Simulation summary

We ran GGA-PBEsol on CsRbAg2S6 in C2 and found that its volume per atom is 26.4 Å^3/atom.
We ran GGA-PBEsol on Cr1 Pt5 in Cm, monoclinic and found that its net spin moment is 0.35 μ_B/atom.
We ran r2SCAN+SOC on RuSnPb7 in P-6 and found that its enthalpy of formation is 0.10 eV per atom.
When As5 Cu4 U2 in I4/mmm, tetragonal is calculated with r²SCAN, the DOS near E_F (about ±0.4 eV) is 0.602 states/eV per atom, the DOS spin polarization near E_F is 56.32 % and the largest single-site spin moment (m_max) is 2.081 μB.